Calculated properties

| compound | method | remark | Schottky barrier height for electrons [eV] | Schottky barrier height for holes [eV] | expt. |
|---|---|---|---|---|---|
| monolayer GaS on Mo(111) | r2SCAN+rVV10 with HSE06 band edges | the sheet didn't stay whole; this method failed a lab check: a barrier's change between two contacts, against spectra | 1.093 | 2.181 | - |
| Pd5In3 contact on InGaAs2(001) | r2SCAN with HSE06 band edges | this method failed its lab check | 0.04 | 0.48 | - |
| La contact on In2AsP(001) | r2SCAN with HSE06 band edges | this method failed a lab check: a barrier's change between two contacts on one III–V crystal; this method failed a lab check: a barrier's change between two nitrides or other such compounds on Si or Ge | -0.45 | 1.20 | - |
| YSb contact on BP(001) | r2SCAN with HSE06 band edges | this method failed a lab check: a barrier's change between two contacts on one III–V crystal; this method failed a lab check: a barrier's change between two nitrides or other such compounds on Si or Ge | 1.16 | 0.79 | - |
| TaN contact on GaN(000-1) | r2SCAN with HSE06 band edges | this method failed its lab check | 0.66 | 2.49 | TaN on GaN: Schottky barrier for electrons 0.68 eV |
| ZrCu5 on InGaAs2(001) | r2SCAN with HSE06 band edges | this method failed its lab check | -0.22 | 0.74 | - |
| TiRu contact on BeTe(110) | r2SCAN with HSE06 band edges | this method failed its lab check | 1.70 | 0.71 | - |
| ScAl3 on BeTe(110) | r2SCAN with HSE06 band edges | this method failed its lab check | 2.17 | 0.23 | - |